According to r2SCAN, Cr 2p in CrGe (P2₁3, cubic) (reference: chromium, in space group 229) has a binding energy E_B (E_F = 0) of 573.43 eV, a BE shift of -0.83 eV, a core-level binding energy shift due to initial-state effects of -0.86 eV and a screening contribution to ΔE_B of 0.03 eV.

At the r²SCAN and PBEsol+U level, MnSc2Se2S2 (Cm) (remark: signs depend on the cell's orientation) shows a piezoelectric charge coefficient d11 of 1.8 pC/N, a piezoelectric charge coefficient d12 of 0.6 pC/N, a piezoelectric charge coefficient d13 of -2.3 pC/N, a piezoelectric charge coefficient d15 of -1.3 pC/N, a piezoelectric charge coefficient d24 of 2.3 pC/N and a piezoelectric charge coefficient d26 of -2.4 pC/N.